LAK on r²SCAN geometries predicts that an O atom (bonded to 1 Ga and 3 Zn; 3.58 Å from the defect) at interstitial H (charge +1; as a hydroxyl; nearest metals Zn at 2.6 Å, Ga at 2.7 Å, In at 2.7 Å, Zn at 2.7 Å and Zn at 2.8 Å) in melt-quenched amorphous InGaZnO$_4$ (quench rate 270 K/ps) (remark: such values missed their lab check; a learned potential made the glass) has a ¹⁷O QCC (C_Q) of -4.11 MHz.